Calculated properties

Crystal	Symmetry	Method	Result
YZnPO	R-3m	GW (G₀W₀@r2SCAN)	calculated lowest direct bandgap 2.23 eV; Z factor at the valence band edge 0.78; quasiparticle weight at the conduction band minimum 0.81; calculated band-gap energy (incl. SOC) 2.15 eV; calculated minimum vertical band gap in the presence of SOC 2.21 eV
Pb₃WO₆	P2₁/c	DFT-HSE06	calculated lowest direct bandgap 3.07 eV; calculated band-gap energy (incl. SOC) 2.94 eV; calculated minimum vertical band gap in the presence of SOC 2.95 eV
Fr3P2Cl9	P-3m1	r2SCAN+rVV10	calculated lowest direct bandgap 2.31 eV; calculated band-gap energy (incl. SOC) 2.27 eV; calculated minimum vertical band gap in the presence of SOC 2.31 eV
NH₄F-III	-	DFT-HSE06	calculated lowest direct bandgap 8.93 eV; calculated band-gap energy (incl. SOC) 8.91 eV
CsNaSnO₃	Cmcm	DFT-HSE06	calculated lowest direct bandgap 3.54 eV; calculated band-gap energy (incl. SOC) 3.48 eV; calculated minimum vertical band gap in the presence of SOC 3.48 eV
Li₂PuMo₂O₁₀	P-1	DFT-HSE06	calculated lowest direct bandgap 3.44 eV
Fe(H₂PO₄)₃	R-3c	DFT-HSE06	calculated lowest direct bandgap 4.39 eV
LaSbO₃	P2₁/m	DFT-HSE06	calculated lowest direct bandgap 2.36 eV; calculated band-gap energy (incl. SOC) 2.31 eV; calculated minimum vertical band gap in the presence of SOC 2.36 eV
Na₂CaPuF₈	I-4m2	DFT-r2SCAN	calculated lowest direct bandgap 1.80 eV; calculated band-gap energy (incl. SOC) 1.70 eV
Sr₂InMoO₆	I4/mmm	DFT-HSE06	calculated lowest direct bandgap 1.66 eV
C₁₄H₁₀N₄S₂	P2₁/c	r2SCAN+rVV10	calculated lowest direct bandgap 2.27 eV
K₂Tl₂S₃	C2/m	DFT-HSE06	calculated lowest direct bandgap 1.23 eV; calculated band-gap energy (incl. SOC) 1.03 eV; calculated minimum vertical band gap in the presence of SOC 1.24 eV